Computed values

When ZrPd6Pt2 (space group Immm) is calculated with DFT (LDA) (remark: doubtful: it includes the strain energy of another functional's geometry), the energy of mixing from ZrPt8 and ZrPd8 in the I4/mmm structure is -7.476 meV/atom.